Simulation summary

crystal  case  theory  remark  result
α-cristobalite SiO2(101) with 4.9 OCH3 per nm²  etch step (*O)3Si(OCH3) + HF(g) + NH3(g) → (*O)2SiF(OCH3) + *OH + NH3(g) (HF breaking the Si-O back bond, with NH3 as the proton's relay), 1.63 nm² cell  RPBE//r²SCAN+rVV10  not checked against measurements  combined adsorption energy E_ads of both molecules in the pre-reaction complex (negative if favourable) -0.32 eV; ΔE (separated reactants → separated products) 1.23 eV; reaction energy from separated reactants to separated products at the most favorable site found 0.20 eV; relative energy of the adsorbed product state (separated reactants = 0) 1.22 eV
half-SH, half-H terminated Ge(100)-(2×1) surface (one of each per dimer, every SH on the same side of the row)  etch step (*Ge)2(*GeH)Ge(SH) + HF(g) + H2O(g) → (*Ge)2GeF(SH) + *GeH2 + H2O(g) (HF breaking the Ge-Ge dimer bond, with H2O as the proton's relay), site Ge with starting Ge–S and Ge–Ge distances of 2.26 and 2.45, 2.46, 2.50 Å, cell 1.28 nm²  HSE06-D3(BJ)//r²SCAN+rVV10  not checked against measurements  combined adsorption energy of the two reactant molecules before reaction (negative = exothermic) -1.05 eV; ΔE_rxn (separated reactants → separated products) -0.21 eV; reaction energy with products still adsorbed, relative to the separated reactants -0.52 eV; E_des of the gaseous product 0.31 eV
β-Si₃N₄(0001) surface with 6.0 OH groups and 6.0 NH groups per nm²  etch step (*N)2(*NH)Si(OH) + HF(g) + HF(g) → (*N)(*NH)SiF(OH) + *NH + HF(g) (HF breaking the Si-N back bond (to *N), with a second HF as the proton's relay), 1.50 nm² surface cell  RPBE//r²SCAN+rVV10  not checked against measurements; the surface is metastable, as it has a lower form  combined adsorption energy E_ads of both molecules in the pre-reaction complex (negative if favourable) -0.48 eV; ΔE (separated reactants → separated products) 0.69 eV; reaction energy from separated reactants to separated products at the most favorable site found 0.05 eV; relative energy of the adsorbed product state (separated reactants = 0) 0.41 eV
H-terminated Si(100)-(2×1) (one H per dimer atom)  etch step (*Si)2(*SiH)SiF + HF(g) + H2O(g) → (*Si)(*SiH)SiF2 + *SiH + H2O(g) (HF breaking the Si-Si back bond, with H2O as the proton's relay; doped with As; As in place of a subsurface Si, two bonds from the site), 1.18 nm² surface cell  r²SCAN+rVV10  not checked against measurements; a state is metallic, and so sensitive to the k-mesh  combined adsorption energy E_ads of both molecules in the pre-reaction complex (negative if favourable) -0.95 eV; reaction energy from separated reactants to separated products at the most favorable site found -0.82 eV